First-principles data

compound, system, theory, remark, thermochemical threshold energy at 0 K [eV]
gas-phase dissociative electron attachment e⁻ + ZnMe(SiH3) → Zn(SiH3) + CH3⁻, -, r²SCAN-D4//ωB97X-D3(BJ), not checked against measurements, 2.95
gas-phase dissociative ionization e⁻ + Rh(cod) → Rh + cod⁺ + 2 e⁻, "cod: 1,5-cyclooctadiene", PBE0-D3(BJ)//ωB97X-D3(BJ), not checked against measurements; a ground state's spin is unsure; an atom's spin-orbit lowering may be too small, 11.16
gas-phase dissociative ionization e⁻ + NiCl2(NCMe) → NiCl2⁺ + MeCN + 2 e⁻, NCMe: acetonitrile, B2GP-PLYP-D3(BJ)//ωB97X-D3(BJ), not checked against measurements; a ground state's spin is unsure, 12.43
gas-phase DEA reaction SnOCl + e⁻ → SnCl⁻ + O, -, PBE0-D3(BJ)//ωB97X-D3(BJ), not checked against measurements, 1.97
the gas-phase dissociative ionization e⁻ + GeCl2(NH2) → GeCl(NH2) + Cl⁺ + 2 e⁻, -, PBE0-D3(BJ)//ωB97X-D3(BJ), not checked against measurements, 15.02
the gas-phase dissociative ionization e⁻ + FeCp(OH) → Fe(OH)⁺ + Cp + 2 e⁻, -, PBE0-D3(BJ)//ωB97X-D3(BJ), not checked against measurements, 11.15
gas-phase dissociative ionization e⁻ + HfF4(NCMe) → HfF3(NCMe) + F⁺ + 2 e⁻, NCMe: acetonitrile, B2GP-PLYP-D3(BJ)//ωB97X-D3(BJ), not checked against measurements, 23.97
ionizing collision of an electron with a free SiFBr2I molecule producing SiBr2I + F⁺ + 2e, -, PBE0-D3(BJ)//ωB97X-D3(BJ), not checked against measurements, 23.46
gas-phase Cu(O2CH)⁺ production via e⁻ + Cu(O2CH)2 → Cu(O2CH)⁺ + O2CH + 2e⁻, -, B2GP-PLYP-D3(BJ)//ωB97X-D3(BJ), not checked against measurements, 12.83
gas-phase dissociative ionization e⁻ + W(vinyl)Cl5 → W(vinyl)Cl4 + Cl⁺ + 2 e⁻, -, ωB97M-V//ωB97X-D3(BJ), not checked against measurements, 14.69
PH2⁻ formation through loss of neutral CF3 in DEA to gaseous PH2(CF3), -, PBE0-D3(BJ)//ωB97X-D3(BJ), not checked against measurements, 1.78
reaction CuCl(NH2)(g) + e⁻ → CuCl⁺(g) + NH2⁻(g) + e⁻, -, ωB97M-V//ωB97X-D3(BJ), not checked against measurements; the double hybrid and the other functionals disagree, 11.65
gas-phase dissociative ionization e⁻ + Ru(dmbd)(CO)3 → Ru(CO)3⁺ + dmbd + 2 e⁻, "dmbd: 2,3-dimethylbutadiene", B2GP-PLYP-D3(BJ)//ωB97X-D3(BJ), not checked against measurements, 10.86
gas-phase DEA reaction CF2ClBr + e⁻ → CFClBr⁻ + F, -, ωB97M-V//ωB97X-D3(BJ), not checked against measurements, 2.71
reaction CH2Cl2(g) + e⁻ → CH2Cl⁺(g) + Cl⁻(g) + e⁻, -, r²SCAN-D4//ωB97X-D3(BJ), not checked against measurements, 8.55
gas-phase reaction e + PdCl → Cl⁺ + Pd + 2e, -, CCSD(T)//ωB97X-D3(BJ), not checked against measurements, 15.76
Cl⁻ + Ti channel in DEA to gaseous TiCl, -, PBE0-D3(BJ)//ωB97X-D3(BJ), not checked against measurements; a ground state's spin is unsure, 1.18
MnF⁺ + F + 2e⁻ channel in electron ionization of gaseous MnF2, -, r²SCAN-D4//ωB97X-D3(BJ), not checked against measurements, 13.67
gas-phase dissociative electron attachment e⁻ + SiEtF3 → SiF3 + C2H5⁻, -, ωB97M-V//ωB97X-D3(BJ), not checked against measurements, 4.48
the gas-phase dissociative ionization e⁻ + TiCl2(OtBu) → TiCl(OtBu) + Cl⁺ + 2 e⁻, -, PBE0-D3(BJ)//ωB97X-D3(BJ), not checked against measurements, 17.71
gas-phase ion-pair formation e⁻ + ZnMe(NC4H8) → ZnMe⁻ + NC4H8⁺ (rearranged) + e⁻, ligand: pyrrolidino, ωB97M-V//ωB97X-D3(BJ), not checked against measurements, 7.30
gas-phase DEA reaction IrF2Cl + e⁻ → IrF2⁻ + Cl, -, ωB97M-V//ωB97X-D3(BJ), not checked against measurements, -0.10
gas-phase dissociative ionization e⁻ + In(CH2Ph)Cl2 → InCl2 + CH2Ph⁺ + 2 e⁻, -, B2GP-PLYP-D3(BJ)//ωB97X-D3(BJ), not checked against measurements, 9.31
the gas-phase dissociative electron attachment e⁻ + BMe2(O2CH) → BMe(O2CH) + CH3⁻, -, B2GP-PLYP-D3(BJ)//ωB97X-D3(BJ), not checked against measurements, 3.41
the gas-phase dissociative electron attachment e⁻ + InH2(iPr) → InH2⁻ + iPr, -, CCSD(T)//ωB97X-D3(BJ), not checked against measurements, 0.95
the gas-phase dissociative electron attachment e⁻ + TeO2Cl2 → TeOCl2⁻ + O, -, B2GP-PLYP-D3(BJ)//ωB97X-D3(BJ), not checked against measurements, -0.79
gas-phase DEA reaction CH2FCN + e⁻ → CH2CN⁻ + F, parent molecule: fluoroacetonitrile, PBE0-D3(BJ)//ωB97X-D3(BJ), not checked against measurements, 2.58
the gas-phase dissociative electron attachment e⁻ + Ta(NtBu)(NEtMe)3 → Ta(NtBu)(NEtMe)2 + NEtMe⁻, -, PBE0-D3(BJ)//ωB97X-D3(BJ), not checked against measurements, 3.39
electron-impact ion-pair formation from gas-phase Mn(CO)4 producing Mn(CO)3⁻ and CO⁺, -, ωB97M-V//ωB97X-D3(BJ), not checked against measurements; the double hybrid and the other functionals disagree; a ground state's spin is unsure; spin-contaminated, 14.15
the gas-phase dissociative ionization e⁻ + SiMe2(OEt)2 → SiMe2(OEt)⁺ + OEt + 2 e⁻, -, B2GP-PLYP-D3(BJ)//ωB97X-D3(BJ), not checked against measurements; a structure keeps a stray imaginary mode, 10.99
gas-phase DEA reaction NiHI + e⁻ → NiI⁻ + H, -, PBE0-D3(BJ)//ωB97X-D3(BJ), not checked against measurements; a ground state's spin is unsure, 0.73
gas-phase dissociative ionization e⁻ + SnF4(PMe3) → SnF3(PMe3)⁺ (as loosely held pieces) + F + 2 e⁻, -, r²SCAN-D4//ωB97X-D3(BJ), not checked against measurements, 9.96